DFT results

diffusion Monte Carlo on cohesion (with LDA's fixed nodes) predicts that TeCl (C2/m) has a diffusion Monte Carlo cohesive energy of 2.175 eV/atom.

diffusion Monte Carlo on cohesion (with LDA's fixed nodes) predicts that Rb₂CaF₄ (I4/mmm) has a diffusion Monte Carlo cohesive energy of 4.44 eV/atom.

diffusion Monte Carlo on cohesion (with LDA's fixed nodes) predicts that C₂H₉P₂O₆N (P1̄) has a diffusion Monte Carlo cohesive energy of 4.30 eV/atom.

diffusion Monte Carlo on cohesion (with LDA's fixed nodes) predicts that Ba₂O(SO₄) (I4/mcm) has a diffusion Monte Carlo cohesive energy of 4.88 eV/atom.

diffusion Monte Carlo on cohesion (with LDA's fixed nodes) predicts that zincblende cadmium sulphide has a diffusion Monte Carlo cohesive energy of 2.79 eV/atom. When CdS (P63mc) is measured, the cohesive energy is 2.84 eV per atom (heats of formation).

diffusion Monte Carlo on cohesion (with LDA's fixed nodes) predicts that CaAl₂Sb₂O₇ (R32) has a diffusion Monte Carlo cohesive energy of 5.36 eV/atom.

diffusion Monte Carlo on cohesion (with LDA's fixed nodes) predicts that cubic scandium trifluoride has a diffusion Monte Carlo cohesive energy of 5.92 eV/atom. In experiments on it, the cohesive energy is 5.86 eV per atom (heats of formation).

diffusion Monte Carlo on cohesion (with LDA's fixed nodes) gives beta-boron trioxide (Cmc2₁) a diffusion Monte Carlo cohesive energy of 6.71 eV/atom. As measured, B2O3 (phase not stated) has a cohesive energy of 3145.7 kJ/mol (298 K, enthalpy of atomisation at 298.15 K).

diffusion Monte Carlo on cohesion (with LDA's fixed nodes) predicts that Cs₅AsS₄F₂ (Amm2) has a diffusion Monte Carlo cohesive energy of 3.29 eV/atom.

diffusion Monte Carlo on cohesion (with LDA's fixed nodes) gives NaBaAs (P6̄2m) a diffusion Monte Carlo cohesive energy of 3.05 eV/atom.

diffusion Monte Carlo on cohesion (with LDA's fixed nodes) predicts that SrCaMgP₂ (Cmc2₁) has a diffusion Monte Carlo cohesive energy of 3.60 eV/atom.

diffusion Monte Carlo on cohesion (with LDA's fixed nodes) gives Ba₃Sc₂O₆ (I4/mmm) a diffusion Monte Carlo cohesive energy of 6.017 eV/atom.